Calculated properties

Calculations on TiZrSr2O6 (100) (I4/m, no. 87) (11.4 Å slab) with GGA-PBE yield an E_surf of 0.94 J/m^2. With revPBE, we obtain for ordered CdSe0.8Te0.2 (100) (I-4m2, no. 119) (8.9 Å slab) (remark: doubtful: it includes the strain energy of another functional's geometry) an E_surf of 0.17 J/m^2. Calculations on NiRuSi2 (110) (P4/mmm, no. 123) (4.1 Å slab) with GGA-PBE (remark: doubtful: it includes the strain energy of another functional's geometry) yield an E_surf of 1.02 J/m^2. Calculations on the (11-20) surface of ScInN2 (R-3m) (6.5 Å film) with GGA-PBEsol yield an E_surf of 2.09 J/m^2. With EAM (force field), we obtain for Ag3Ni2 (100) (C2/m, no. 12) (3.8 Å slab) an E_surf of 1.27 J/m^2. Calculations on the (010) surface of TaWN2 (Pmc21) (5.8 Å film) with GGA-PBE yield an E_surf of 2.49 J/m^2. With LDA, we obtain for the (001) surface plane of cuprostibite (Cu2Sb) (6.2 Å slab) (remark: doubtful: it includes the strain energy of another functional's geometry) an E_surf of 0.72 J/m^2. Calculations on M'-type TaYO4 (010) (16.6 Å slab) with MACE-MPA-0 (machine-learned potential) yield an E_surf of 0.60 J/m^2. Calculations on NaKGe7 (11-20) (P3m1, no. 156) (6.3 Å slab) with r²SCAN (remark: doubtful: it includes the strain energy of another functional's geometry) yield an E_surf of 0.26 J/m^2. With r²SCAN, we obtain for ordered InP0.5Sb0.5 (11-20) (R3m, no. 160) (4.4 Å slab) (remark: doubtful: it includes the strain energy of another functional's geometry) an E_surf of 0.40 J/m^2. With GGA-PBE, we obtain for VWO4 (010) (Cmmm, no. 65) (13.7 Å slab) an E_surf of 0.70 J/m^2. Calculations on In2NAs (11-20) (P3m1, no. 156) (7.9 Å slab) with AM05 (remark: doubtful: it includes the strain energy of another functional's geometry) yield an E_surf of 0.21 J/m^2.